Calculated properties

r2SCAN+U gives BaNiO5Tm2 in #71 (remark: without LO-TO splitting) a highest optical phonon frequency at Γ of 806 cm⁻¹.